Within DFT-r2SCAN, ScMg5In6 (Immm) is found to have a n(Sc 3d) per atom summed over filled states of 2.0, a normalized first moment of the occupied Sc 3d projected density of states about E_F of -1.53 eV, a n(In 5s) per atom summed over filled states of 1.4, a normalized first moment of the occupied In 5s projected density of states about E_F of -5.57 eV, a n(In 5p) per atom summed over filled states of 2.7 and a normalized first moment of the occupied In 5p projected density of states about E_F of -2.93 eV.